cubic gallium(III) arsenide, Mn dopant on a Ga site by hybrid DFT (HSE06) → distance from the Mn atom to its nearest neighbour, As (charge 0) 2.48 Å, displacement of the Mn atom from the lattice site (charge 0) 0.05 Å, distance from the Mn atom to its nearest neighbour, As (charge -1) 2.48 Å, displacement of the Mn atom from the lattice site (charge -1) 0.05 Å